| crystal | symmetry | case | method | remark | result |
|---|---|---|---|---|---|
| pristine Au(111) | - | ordered monolayer of the phosphonic acid C4H11O3P (R-PO(OH)2 → RPO3H* + ½ H2, R = butyl), 4.58 molecules per nm², 1 per cell | r²SCAN+rVV10 on rev-vdW-DF2 geometries | this kind of calculation missed its lab check; such changes were mostly too negative; without the herringbone reconstruction | Φ_coated − Φ_uncoated -1.04 eV |
| a-Ga-Zn-O (Ga:Zn = 1:1) containing an Cl_i defect | - | at a site where it rests at charge -1 as a chloride ion, with Cl bonded to Zn at 2.34 Å, Ga at 2.58 Å, Zn at 2.79 Å, Fermi level at the conduction band minimum, against ½Cl2 | HSE06 (relaxed in HSE06) | a learned potential made the glass; not checked against measurements; one site in one model | charged-state formation energy (q = -1) -1.06 eV |
| subsurface oxygen occupying an interstitial position in Nb(110) | - | 1.6 O atoms/nm², most stable site 2.15 to 4.3 Å deep | rev-vdW-DF2 | - | O vib. freq. (fixed host, min. of 3 modes) 352 cm^-1; O vibrational frequency (second highest of three modes, frozen lattice) 368 cm^-1; frozen-host frequency of the hardest of the three vibrational modes of the oxygen atom 639 cm^-1 |
| a-SiO₂ (4.1 OH/nm²) | - | surface O atom (bonded to Si, and to Si of the adsorbate; 0.4 Å below the adsorbate-free surface's top heavy atom) beside the adsorbed product of the step O-H* + SiMe3Cl → O-SiMe2Cl* + CH4, coverage 0.69 per nm² | r²SCAN on r²SCAN+rVV10 geometries | one small patch, and a learned potential made the glass; the surface is metastable, as it has a lower form; the product may have lower forms | O Bader charge (ground state) -1.63 e; net Bader charge of the core-ionized oxygen atom, core-hole charge included -0.91 e |
| amorphous indium gallium zinc oxide (In:Ga:Zn = 3:1:2 in atomic ratio) with interstitial hydrogen | - | charge +1, as a hydroxyl whose O is bonded to Zn at 2.02 Å, In at 2.13 Å, In at 2.38 Å, with the next O 2.47 Å from H | DFT (r2SCAN) | a learned potential made the glass; this method's wavenumbers just missed their lab check | O-H stretching vibration wavenumber without anharmonic correction 3684 cm^-1; d(O–H) 0.970 Å; Bader atomic charge of H 0.60 e |
| amorphous InGaZnO₄ (a-InGaZnO₄) | - | interstitial H (charge 0; as H on metal; nearest metals Zn at 1.6 Å, In at 2.0 Å, Zn at 2.5 Å, Zn at 2.7 Å and Ga at 3.0 Å) | LAK on r²SCAN geometries | not checked against measurements; a learned potential made the glass; the structure isn't a minimum in HSE06; this form is never the stable one in HSE06 | standard deviation of the full EPR spectrum due to In, Ga and H hyperfine splittings 22.0 mT; root-mean-square width of the entire electron spin resonance spectrum arising from indium, gallium and hydrogen hyperfine interactions (neglecting the nucleus that broadens it most) 10.4 mT; spin delocalization (participation ratio, fraction of the ~170-atom cell) 0.081 |
| In₂O₃ (Ia-3) doped with hydrogen to 9.5×10²⁰ cm⁻³ (2.08% of the oxygen sites) | - | periodic array of neutral dopants, at the undoped r2SCAN lattice, no spin-orbit coupling | DFT (r2SCAN) | the same calculation in HSE06 missed its lab check | Fermi level position with respect to the valence band edge (EF − Ev) 2.898 eV; doping-induced increase in optical bandgap 1.264 eV; optical m* for n-type carriers 0.437 m0; bare plasma energy 1.74 eV |
| *CHCHCHC(CH)CHC → *CCHCHC(CH)CHC + *H over Rh(111) | - | - | harmonic transition-state theory on RPBE//rev-vdW-DF2 | - | log10(k1/s⁻¹), forward step, T = 200 °C 9.2; log10(k1/s⁻¹), forward step, T = 300 °C 9.9; log10(k1/s⁻¹), forward step, T = 400 °C 10.5; log10 of the reverse rate constant in s⁻¹ at 300 °C, per site at unit coverages 8.1 |
| isolated system of one neutral zinc atom and one neutral lanthanum atom | - | lowest electronic state found, relative to the separate atoms | scalar-relativistic LDA | not checked against measurements | E_int at R = 0.7 Å 763.0 eV; E_int at R = 0.8 Å 452.0 eV; E_int at R = 0.9 Å 270.7 eV; E_int at R = 1 Å 167.4 eV; E_int at R = 1.1 Å 107.3 eV; E_int at R = 1.2 Å 70.60 eV |
| a-In–Ga–Zn–O with cation ratio In:Ga:Zn = 10:1:1 | - | 9 non-hydroxyl O atoms (those within 4 Å of the defect) at interstitial H (charge +1; as a hydroxyl; nearest metals In at 2.7 Å, In at 2.7 Å, In at 2.8 Å, In at 2.8 Å and In at 2.9 Å) | DFT (r2SCAN) | not checked against measurements; a learned potential made the glass; without the cell's charged background, about 0.2 eV higher per unit of positive charge | initial-state ⟨EB(defect) − EB(no defect)⟩ for the O 1s level of the same atoms 0.19 eV |
| Pt(111) with adsorbed CH₃NNH | - | - | RPBE//rev-vdW-DF2 | the same calculation in rev-vdW-DF2 missed its lab check on binding energies | ΔG_ads (harmonic approximation, 200 °C, 10 Pa) 0.71 eV; ΔG_ads (harmonic approximation, 300 °C, 10 Pa) 0.97 eV; ΔG_ads (harmonic approximation, 400 °C, 10 Pa) 1.23 eV |
| a-In–Ga–Zn–O with cation ratio In:Ga:Zn = 1:2:1 | - | O atom (bonded to 2 Ga and 1 Zn; 3.92 Å from the defect) at an O vacancy holding one H (charge +1; as H on metal; the missing O was bonded to 1 In and 2 Ga; nearest metals Ga at 1.8 Å, In at 1.9 Å, Ga at 2.2 Å, Ga at 3.6 Å and Ga at 3.7 Å) | LAK on r²SCAN geometries | such values missed their lab check; a learned potential made the glass; includes a lasting rearrangement of the glass | ¹⁷O C_Q 3.83 MHz |
| substitutional Zn at the Mo site 3.1 Å below the Si-terminated (112) surface of tetragonal MoSi₂ | - | - | rev-vdW-DF2 | - | Zn z-coordinate relative to the top atoms of the clean slab (positive towards vacuum) -3.21 Å; Δr(Zn) relative to the lattice site 0.15 Å; Zn–Si nearest-neighbour distance 2.55 Å; Zn–Mo nearest-neighbour distance 3.09 Å; Bader net atomic charge Q(Zn) 0.13 e; greatest distance moved by a host atom 0.28 Å |
| a-HfO₂ (6.7 OH/nm²) | - | reaction O-H* + HfCl4 → O-HfCl3* + HCl at a full inhibitor layer of bis(dimethylamino)dimethylsilane (bound by SiMe2(NMe2)2 + H* → SiC4H12N* + C2H7N; 1.7 per nm²), 1.19 nm² cell | rev-vdW-DF2//r²SCAN+rVV10 | not checked against measurements; one patch of a glass that a learned potential made | ΔETS (vs. separated reactants) -0.35 eV; reaction barrier from the adsorbed state 1.44 eV; ΔETS = ETS(with inhibitor) − ETS(without inhibitor), best site on each surface 0.97 eV |
| monoclinic (P21/c) ZrO2 with Ga on 6.25% of the cation sites and compensating vacancies on 1.56% of the O sites | - | clamped to the polar phase's (111) plane at +3% biaxial strain, in its own lowest orientation, one quasi-random Zr30Ga2O63 cell | DFT (LDA) | not checked against measurements | shortest lattice parameter of the pseudocubic cell 4.945 Å; length of the middle pseudocubic axis 5.101 Å; largest pseudocubic lattice parameter 5.288 Å |
| a-In-Ga-O (cation ratio In:Ga = 3:1) | - | O atom (bonded to 4 In at 2.16 to 2.34 Å), defect-free, quenched sample 4 | LAK on r²SCAN geometries | such values missed their lab check; a learned potential made the glass; the sign means little, as η is near 1 | ¹⁷O C_Q 1.46 MHz |
| reaction Si₂H₄(g) + e⁻ → Si₂H₃⁺(g) + H⁻(g) + e⁻ | - | parent molecule: disilene | B2GP-PLYP-D3(BJ)//ωB97X-D3(BJ) | not checked against measurements | thermochemical threshold at 0 K 10.25 eV |
| reaction Nb(CH3O)5(g) + 2 SiH3CH3(g) → NbSi2(s) + 5 HCHO(g) + 9/2 H2(g) + 2 CH4(g) | - | - | ωB97M(2) with measured sublimation enthalpies and rev-vdW-DF2's formation energy of the solid | the same calculation in ωB97M-V missed its lab check | ΔrH(298 K) 5.40 eV |
| dication [Pt(OH)₂(H₂O)₄]²⁺ in water | - | octahedral, singlet | ωB97M-V/SMD//B3LYP-D4 with no outer waters | - | Pt IAO atomic charge 1.77 e; average IAO charge per water ligand 0.27 e; average intrinsic atomic orbital (IAO) charge per OH ligand -0.42 e; max q_IAO(H) 0.467 e |
| gas-phase ion-pair formation e⁻ + ZnH(OtBu) → Zn(OtBu)⁺ + H⁻ + e⁻ | - | - | PBE0-D3(BJ)//ωB97X-D3(BJ) | not checked against measurements | thermochemical threshold at 0 K 10.69 eV |
| gas-phase dissociation SeCl(NHMe) → SeCl + NHMe | - | - | CCSD(T)//ωB97X-D3(BJ) | not checked against measurements | bond dissociation energy at 0 K 2.52 eV |
| Si-O bond scission in Si(OH)₃-OAl(OH)₂(H₂O) (Al silicate cluster model) by aqueous F⁻ | - | 3 further explicit waters, etchant at 1 mol/L, associative path | r²SCAN-D4/SMD//B3LYP-D4 | this method missed its lab check; includes the metal's uptake of water; the metal may hold too few waters; forms with a further bridge, which can be much lower, were left out | free energy of the pre-reaction complex with respect to the isolated reactants at 25 °C -29.6 kJ/mol; G_rel of the 1st TS (forming Si–F bond, 25 °C, zero at separated reactants) 39.8 kJ/mol; Gibbs free energy of the intermediate (adduct) relative to the separated reactants at 25 °C -2.4 kJ/mol; relative free energy of TS2 at 25 °C (Si-O cleavage, separated reactants taken as zero) 3.9 kJ/mol; Gibbs energy ΔG of the post-reactive complex relative to the reactants at infinite separation (25 °C) -23.8 kJ/mol |
| Ba | Cmcm | r2SCAN structure, axes a < c < b | r²SCAN + spin-orbit coupling + Boltzmann transport with a constant mean free path | the same calculation in r2SCAN missed its lab check; the structure isn't fully relaxed; the lattice has imaginary phonons at 295 K in one or more functionals | ordinary Hall coefficient R0 at 295 K in a weak field parallel to a (negative for electron-like carriers) 2.28 ×10⁻¹⁰ m³/C; ordinary Hall effect (OHE) coefficient in a weak b-axis magnetic field at 295 K (negative for electrons) 7.77 ×10⁻¹⁰ m³/C; normal Hall coefficient at 295 K in a weak magnetic field parallel to c (negative for n-type conduction) 25.8 ×10⁻¹⁰ m³/C; orientation-averaged normal Hall coefficient at 295 K (low field, negative for n-type conduction) 11.9 ×10⁻¹⁰ m³/C |
| AlMe2Cl-adsorbed Si(110) slab with one H atom on each top Si atom | - | coverage 0.80 per nm², intact | r²SCAN+rVV10 | not checked against measurements; counts from the monomer, though the vapour can be largely dimers | E_ads (negative for stable adsorption) -0.50 eV |
| SiMe3(NMe2) adsorbed on diamond(100)-(2×1), with one H on each dimer atom | - | coverage 0.99 per nm², intact | r²SCAN+rVV10 | not checked against measurements | E_ads (negative for stable adsorption) -0.53 eV |
| free-standing (001) slab of polar orthorhombic (Pca21) ZrO₂ with 8 cation layers | - | polar axis c, with 2 H2O taken up on each face and 1 × (H⁺ taken off on the positive face and H⁺ added on the negative face) per 27 Å² cell | HSE06 on r²SCAN+rVV10 geometries | not checked against measurements; rough, as the bare film leaves this phase | reaction energy ΔE_rxn for H₂O uptake (per cell, bare-film reference, negative if downhill) -4.781 eV |
| aqueous cleavage of the Si-O bond of Si(CH2Cl)(OH)2-OSiH3 (a cluster model of a low-k film or a silane's monolayer) by water (helped by H3PO4) | - | 3 further explicit waters, etchant at 1 mol/L, an alternative to the lowest path found, associative path | ωB97M-V/SMD//B3LYP-D4 | this method missed its lab check | effective activation Gibbs energy at 25 °C (maximum rise above the lowest preceding minimum, reactants included) 93.8 kJ/mol |
| a-TiO₂ (4.1 OH/nm²) | - | reaction HfI4 → HfI3* + I*, 1.46 nm² cell, gas at 10 Pa | transition-state theory on r²SCAN+rVV10 | this method missed its lab check on sticking probabilities; one patch of a glass that a learned potential made; with estimated vibrations | log10 of the prefactor of the reaction from the adsorbed state in s⁻¹ at 250 °C 12.5; log10 of the surface reaction rate constant relative to the adsorbed state, k in s⁻¹, T = 250 °C 4.9 |
| TaN | P-6m2 | WC-type structure, in uniaxial strain normal to (0001), lateral lattice held | RPBE | past the first instability in r2SCAN | tensile Cauchy stress σ at a strain of 15% 75.9 GPa; tensile Cauchy stress σ at a strain of 18% 84.0 GPa; tensile Cauchy stress σ at a strain of 21% 90.4 GPa; tensile Cauchy stress σ at a strain of 24% 95.4 GPa; tensile Cauchy stress σ at a strain of 27% 98.9 GPa; tensile Cauchy stress σ at a strain of 30% 101.2 GPa |
| Al | Fm3̄m | [010]-oriented step edge on the (100) face, unreconstructed, one layer high, from the vicinal (701) surface with terraces 14.1 Å wide | LDA on rescaled PBEsol geometries | the same calculation in r2SCAN+rVV10 missed its lab check; not converged with the slab's thickness or the k-mesh | energy to form one repeat length of step edge 256 meV; step formation energy β per unit length 64.3 meV/Å |
| bare Cu(111) surface | - | HfI4 adsorbed on a full inhibitor layer of 3-hexyne (bound by hexyne → C6H9* + ½ H2; 2.7 per nm²), less one molecule per cell,, 1.48 nm² cell, gas at 10 Pa | transition-state theory on rev-vdW-DF2//r²SCAN+rVV10 | not checked against measurements; the inhibitors move aside, over an unknown barrier; with estimated vibrations | log10 of the equilibrium fractional coverage by the intact molecule at 250 °C, ignoring reactions 0.0 |
| the gas-phase dissociation SeH(iPr)⁻ (in loosely held pieces) → SeH⁻ + iPr | - | - | ωB97M-V//ωB97X-D3(BJ) | not checked against measurements; the ion is at best metastable | ΔE of dissociation at 0 K 0.20 eV |